the cleavage of the Y–O bond by aqueous HF2⁻ in the Y(OH)F(H2O)-OY(OH)2(H2O) cluster model of Y2O3 (3 further explicit waters, etchant at 1 mol/L, a path on which the metal first binds the new group) was studied in r²SCAN-D4/SMD//B3LYP-D4 (remark: this method missed its lab check; the metal has fewer neighbors than in many solids, so may react far more easily than its film; the metal may hold too few waters; ωB97M-V's barriers on metals are below measured ones; forms with a further bridge, which can be much lower, were left out), where its Gibbs energy of activation at 25 °C taken as the largest increase from the reactants or any preceding minimum equals 47.0 kJ/mol and its common logarithm of the transition-state theory (TST) rate per bond per second in 1 molar etchant at 25 °C equals 4.6.
the reaction Ru(hfac)2(CO)2(g) + 5/3 O3(g) → Ru(s) + 2 CF3CHO(g) + 3 CF2O(g) + CO2(g) + 4 CO(g) (hfac: hexafluoroacetylacetonate) was studied in ωB97M-V with measured sublimation enthalpies (remark: this method missed its lab check), where its reaction enthalpy ΔH at T = 298 K equals -10.00 eV.
Y on La's site next to a vacancy of La in hexagonal La2O3 [P-3m1] (charge -3, atom: O with 1 Y at 2.19 Å and 2 La at 2.28 Å, 2.2 Å from the defect) was studied in r²SCAN ΔSCF (remark: such values missed their lab check), where its O 1s binding energy shift with respect to the corresponding site in the pristine bulk equals -0.63 eV, its O 1s binding energy minus its site-averaged value in the defect-free lattice equals -0.50 eV, its initial-state component of the oxygen 1s XPS chemical shift, referenced to the same crystallographic site in the defect-free host equals -0.69 eV and its final-state contribution to the O 1s core-level shift relative to the same site in the perfect crystal equals 0.06 eV.
the gas-phase ligand exchange CuCl + Si(CH3)3(N(CH3)2) → Cu(N(CH3)2) + SiCl(CH3)3 was studied in PW6B95-D3(BJ)//ωB97X-D3(BJ) (remark: not checked against measurements), where its ΔH_r(T = 298 K) equals 89.3 kJ/mol.
Within binary-encounter-Bethe (BEB) theory on Hartree-Fock orbitals with an ωB97M-V threshold, gaseous SiClBr (name: bromochlorosilylene) (remark: this method missed its lab check) is found to have a total electron-impact ionization cross section at the peak of 10.3 Å².
gaseous CrF3 (name: chromium trifluoride) was studied in binary-encounter-Bethe (BEB) theory on G0W0 levels//ωB97X-D3(BJ) (remark: not checked against measurements), where its total electron ionization cross section at 100 eV equals 6.91 Å², its total electron ionization cross section at 200 eV equals 6.48 Å², its total electron ionization cross section at 500 eV equals 4.39 Å² and its total electron ionization cross section at 1000 eV equals 2.83 Å².
A Zn atom (bonded to 4 O; 2.05 Å from the defect) at an O vacancy with one H 3.6 Å away (charge -1; as H on metal; the missing O was bonded to 1 In and 3 Zn; the metals nearest to the vacant site are In at 2.0 Å, Zn at 2.1 Å, In at 2.4 Å, In at 2.6 Å and Zn at 3.1 Å) in amorphous indium zinc oxide with an atomic In:Zn ratio of 1:1 was studied in LAK on r²SCAN geometries (remark: such values missed their lab check; a learned potential made the glass; it may ionize in a larger cell; metals trap two of the electrons, and in HSE06 such forms are almost never as stable as charge +1), where its C_Q(⁶⁷Zn) equals 18.5 MHz.
A Si atom (bonded to 2 H, and to O and Hf of the surface) of intact adsorbed SiH2 on hydroxylated (-111) surface of monoclinic HfO2 with 2.3 terminal and 2.3 bridging OH groups per nm² (coverage 0.76 per nm²) was studied in r²SCAN ΔSCF on r²SCAN+rVV10 geometries (remark: its lab check passed, but had no case like this), where its Si 2p3/2 core-level binding energy (CLBE, from the surface's pre-adsorption vacuum level, aligned to one measured peak) equals 104.90 eV.
Within rev-vdW-DF2, MeCp adsorbed on Ir(100) (remark: this method missed its lab check) is found to have an E_f (vs. CH4(g), H2(g)) of 3.30 eV.
Within HSE06 ΔSCF on r²SCAN+rVV10 geometries, an Al atom (in C2H6Al; bonded to 2 C, and to Si of the surface) of the adsorbed product of the step Si-H* + AlMe3 → Si-AlMe2* + CH4 on Si0.5Ge0.5(100)-(2×1):H with one H per dimer atom (coverage 0.82 per nm²) (remark: its lab check passed, but had no case like this; one random arrangement of the alloy; its calibration, in a metal, may not carry over; the product may have lower forms) is found to have an Al 2p3/2 core-level binding energy (CLBE, from the surface's pre-adsorption vacuum level, aligned to one measured peak) of 77.99 eV.
The Al-Ti pair (Al_Zr–Ti_Hf) in HfZrO4 (HZO) [Pc, No. 7] (polar orthorhombic phase, Hf and Zr in alternate (001) planes, charge 0, spin 1/2, about C1 symmetry, nucleus: Zr with 7 O at 2.03 to 2.30 Å, 3.69 Å from the atom with the most spin) was studied in PBEsol on HSE06 geometries (remark: a lower, rearranged state exists; the isotropic part is numerically unsure by about 3 MHz; the isotropic part lacks core polarization), where its isotropic ⁹¹Zr HFCC equals 3.43 MHz.
Within HSE06 on r²SCAN geometries, an O atom (bonded to 1 In and 2 Ga at 1.87 to 2.12 Å) in a-InGaZnO (In:Ga:Zn = 1:4:1) (defect-free, quenched sample 6) (remark: such values missed their lab check; a learned potential made the glass) is found to have a NQCC C_Q for ¹⁷O of 5.01 MHz.
Within RPBE//r²SCAN+rVV10, the reaction Zr(OH)2* + 2 F* → Zr vacancy + ZrF2(OH)2(g) at a top Zr atom (originally bonded to 6 F) on β-ZrF4 (100) surface (1.54 nm² cell) (remark: not checked against measurements) is found to have an energy change on desorption of the etch product of 1.08 eV.
Within r²SCAN+rVV10 on rescaled r²SCAN geometries, interstitial O diffusion in NiSi2 (nickel disilicide) [Fm-3m, No. 225] (remark: not checked against measurements) is found to have a 3D migration energy barrier E_m without zero-point correction of 0.93 eV and a migration energy E_m for three-dimensional diffusion including r2SCAN ZPE of 0.89 eV.
Within HSE06//r²SCAN+rVV10, hydroxylated m-ZrO2(001) (7.5 bridging OH/nm²) after adsorption of 0.9 HCl/nm² (1.07 nm² cell) is found to have a change in the vacuum level from the unmodified surface, with potentials aligned deep in the slab of 0.04 eV.
The etch step (*Si)2SiBr2 + Br2(g) → (*Si)SiBr3 + *SiBr (Br2 breaking the Si-Si back bond; once the site has reacted with 1 Br2) on Si(100)-(2×1) passivated with one Br per dimer atom (two per dimer) (1.18 nm² cell) was studied in HSE06-D3(BJ)//r²SCAN+rVV10 with a ωB97M-V cluster correction (remark: not checked against measurements; includes the strain of a crowded layer; one ligand starts as a bridge to another atom), where its reactant adsorption energy before reaction (negative means binding) equals -0.32 eV.